CH4 adsorbed on hydroxylated α-Al2O3(0001), with 5.1 terminal OH and 5.1 bridging OH per nm², coverage 0.73 × 10¹⁴ cm⁻², molecular state | r²SCAN+rVV10 | closest-contact distance between adsorbate C and surface H atoms not bonded to each other 2.38 Å | largest change in carbon-hydrogen bond length on adsorption 0.003 Å
clean (0001) surface of ruthenium, C atom (bonded to 3 H and Hf, and to 2 Ru of the surface) of intact adsorbed HfCp2Me2, coverage = 0.99/nm2 | PBEsol ΔSCF on r²SCAN+rVV10 geometries (remark: its lab check passed, but had no case like this; partly dissociated, with a bond stretched by over 18%) | C 1s core-level binding energy relative to E_F (calibrated against one experimental peak) 284.77 eV
m-hafnium(IV) oxide, S–H defect pair (S_O–H_i), charge 0, spin 1/2, on the O site with 3 Hf at a mean 2.08 Å, about C1 symmetry, nucleus: S with 1 H at 1.84 Å and 3 Hf at 2.39 to 2.57 Å, part of the defect, 1.84 Å from the atom with the most spin | r²SCAN on HSE06 geometries (remark: this charge is never the stable one) | ³³S quadrupolar coupling constant C_Q -19.4 MHz | atomic spin population (Voronoi partitioning) 0.307 electrons
boron monoarsenide (BAs) (space group F-43m, no. 216), Fe_B substitutional defect at a 30° Shockley partial with As core, Burgers vector 1/6⟨112⟩, line along ⟨110⟩, glide plane (111), core structure: glide set, with its core atoms paired along the line, one defect per 13.5 Å of line | HSE06 on r²SCAN geometries (remark: not checked against measurements) | thermodynamically stable defect charge state at the core, midgap Fermi level -2 e | most stable charge state in the bulk with the Fermi level at mid-gap -1 e | ε(0/-1) − E_VBM in the bulk 0.58 eV
the gas-phase dissociative ionization e⁻ + WOCl4(thf) → WOCl4⁺ + THF + 2 e⁻, thf: tetrahydrofuran | B2GP-PLYP-D3(BJ)//ωB97X-D3(BJ) (remark: not checked against measurements) | thermochemical threshold E_th(0 K) 11.33 eV
(101) surface of α-cristobalite SiO2 with 4.9 Q³ silanols per nm², reaction Ta-O-H* + SiCl4 → Ta-O-SiCl3* + HCl (next cycle's ligand exchange; following O-H* + TaCl5 → O-TaCl4* + HCl and then O-TaCl4* + H2O → O-TaCl3(OH)* + HCl and then O-TaCl3(OH)* + H2O → O-TaCl2(OH)2* + HCl and then O-TaCl2(OH)2* + H2O → O-TaCl(OH)3* + HCl and then O-TaCl(OH)3* + H2O → O-Ta(OH)4* + HCl; the grafted Ta is bonded to one O and one OH of the surface), periodic cell with a 1.63 nm² cross section | HSE06-D3(BJ)//r²SCAN+rVV10 (remark: not checked against measurements) | binding energy of the reactant to the surface (negative if bound) -0.65 eV | energy of the separated products relative to the separated reactants -0.49 eV | net energy change from isolated reactants to isolated products at the most favorable site examined -0.75 eV | reaction energy from isolated reactants to adsorbed products (before desorption) -0.80 eV | desorption energy of the gaseous byproduct 0.31 eV
β-Si3N4(0001) with 6.0 NH2 and 6.0 NH per nm², band of the N-H stretch of hydrogen-bonded NH2 bonded to Hf and Si (one mode per cell) at the reacting site after the step N-H* + HfBr4 → N-HfBr3* + HBr, 1.5 nm² cell | PBEsol (remark: the product may have lower forms) | average bond length for the stretching mode 1.051 Å
hydroxylated rutile SnO2(110), with 4.7 terminal OH and 4.7 bridging OH per nm², after replacing 2.3 OH per nm² by Br, reaction OH(surface) + 1/2 Br2(g) → Br(surface) + 1/2 O2(g) + 1/2 H2(g), 1.29 nm² cell | HSE06//r²SCAN+rVV10 (remark: not checked against measurements; sensitive to the slab's thickness) | average ΔE of reaction over the coverage range from zero to the present coverage 1.64 eV